Computed values

Within HSE06 hybrid DFT, YBi (space group #221) is found to have a density of states within about 0.2 eV of the Fermi level of 0.566 states/eV per atom.